First-principles data

GGA-PBEsol predicts that tetragonal Ge3 Pd4 Sr2 Zn1 in P4̄m2, #115 has a density of states within about 0.4 eV of the Fermi level of 0.520 states/eV per atom. MS1 gives tetragonal Ga2 Sb1 Y1 in P4/mmm, #123 a density of states within about 0.4 eV of the Fermi level of 0.357 states/eV per atom. r²SCAN predicts that orthorhombic B1 C1 Ni2 in Amm2, #38 ((1,1) superlattice) has a density of states within about 0.4 eV of the Fermi level of 0.471 states/eV per atom, a shear modulus (Hill average) of 53.36 GPa, a Young's modulus (Hill average) of 149.7 GPa, a Poisson's ratio (Hill average) of 0.403, a longitudinal speed of sound in a polycrystal of 6.699 km/s and a transverse speed of sound in a polycrystal of 2.704 km/s. r²SCAN gives TaNiP in Pnma a density of states within about 0.4 eV of the Fermi level of 0.308 states/eV per atom. HSEsol predicts that tetragonal Ca2 Co2 Si1 Sn1 in P4mm, #99 ((1,1) superlattice) has a density of states within about 0.4 eV of the Fermi level of 0.341 states/eV per atom. GGA-PBEsol gives inverse Heusler Mn2CoSi in F-43m a density of states within about 0.4 eV of the Fermi level of 0.713 states/eV per atom, a spin polarisation near the Fermi level of 70.80 % and a largest spin moment on one atom of 2.478 μB. HLE17 predicts that A15 Mo3Sn in Pm-3n has a density of states within about 0.4 eV of the Fermi level of 0.629 states/eV per atom. HSE predicts that monoclinic As2 Fe2 N1 Sr2 in C2/m, #12 (remark: doubtful: the cells may be in different spin or electronic states, so their differences needn't come from the stated change) has a density of states within about 0.4 eV of the Fermi level of 0.401 states/eV per atom. PBEsol+SOC predicts that TaPd in P4/nmm has a density of states within about 0.4 eV of the Fermi level of 0.625 states/eV per atom. GGA-PBEsol predicts that orthorhombic Cr2 Rh5 Ru5 in Pmmm, #47 ((1,1) superlattice) has a density of states within about 0.4 eV of the Fermi level of 1.128 states/eV per atom. TM gives Hf4Cr2ZnCd in Pmmm (2 + 2 superlattice) a density of states within about 0.4 eV of the Fermi level of 1.044 states/eV per atom. GGA-PBEsol gives orthorhombic Ga2 La1 Pd1 in Cmcm, #63 a density of states within about 0.4 eV of the Fermi level of 0.670 states/eV per atom. PBEsol+SOC gives orthorhombic Co1 Ni1 Pt2 in Pmmm, #47 ((2,2) superlattice) a density of states within about 0.4 eV of the Fermi level of 1.331 states/eV per atom, a largest spin moment on one atom of 1.825 μB and a largest orbital moment on one atom, in size of 0.115 μB. LDA predicts that tetragonal As1 Hf1 Mn2 P1 in P4/mmm, #123 ((1,1) superlattice) has a density of states within about 0.4 eV of the Fermi level of 0.803 states/eV per atom. r2SCAN-L predicts that tetragonal ordered Mg₀.₅Cd₀.₅Te in P4/mmm, #123 ((1,1) superlattice) has a density of states within about 0.4 eV of the Fermi level of 0.313 states/eV per atom. r²SCAN predicts that tetragonal Ge2 Ni1 Sn1 Sr1 in I4mm, #107 has a density of states within about 0.4 eV of the Fermi level of 0.353 states/eV per atom. vdW-DF-cx predicts that orthorhombic Ca1 Ir2 O6 Sr1 in Amm2, #38 ((1,1) superlattice) has a density of states within about 0.4 eV of the Fermi level of 0.490 states/eV per atom. vdW-DF predicts that TaFe2Pt in P4/mmm has a density of states within about 0.4 eV of the Fermi level of 0.803 states/eV per atom, a spin polarisation near the Fermi level of -55.93 % and a largest spin moment on one atom of 1.651 μB. rMGGAC predicts that tetragonal Ba2 Ge4 In1 Pt2 Sn1 in P4mm, #99 ((1,1) superlattice) has a density of states within about 0.4 eV of the Fermi level of 0.333 states/eV per atom. HSE gives orthorhombic Hf1 N1 Zn1 Zr1 in Amm2, #38 ((1,1) superlattice) a density of states within about 0.4 eV of the Fermi level of 0.329 states/eV per atom. SCAN gives Cu3Ru3Ir2 in P-6m2 (1 + 1 superlattice) a density of states within about 0.4 eV of the Fermi level of 1.152 states/eV per atom. vdW-DF gives tetragonal Al1 Ga1 V1 Zn1 in I4̄m2, #119 ((1,1) superlattice) a density of states within about 0.4 eV of the Fermi level of 0.600 states/eV per atom. optB88-vdW gives LiPdCu6 in P4/nmm (2 + 2 superlattice) a density of states within about 0.4 eV of the Fermi level of 0.317 states/eV per atom. rev-vdW-DF2 gives hexagonal Cd1 Ni3 in P6₃/mmc, #194 a density of states within about 0.4 eV of the Fermi level of 1.317 states/eV per atom, a spin polarisation near the Fermi level of -38.67 % and a largest spin moment on one atom of 0.372 μB.